DFT results

An O atom (bonded to 1 In, 1 Ga and 1 Zn at 1.82 to 2.10 Å) (the lower in coupling of 2 such) in underdense amorphous InGaZnO4 of density 4.75 g/cm³ (quenched sample no. 8, free of defects) was studied in LAK on r²SCAN geometries (remark: such values missed their lab check; a learned potential made the glass), where its nuclear quadrupole coupling constant C_Q of ¹⁷O equals 5.05 MHz.